Calculated properties

## oxygen-vacancy–fluorine complex near the interface of an amorphous SiO₂ film on amorphous InGaZnO₄, d_int = 0.1 Å (in a-SiO₂, from interface #2)
r2SCAN results
remark: one site in one model; a metastable level in HSE06; the glass itself may hold the carrier; the same calculation in HSE06 missed its lab check
transition level above valence band of amorphous InGaZnO4 (0/-1): 1.51 eV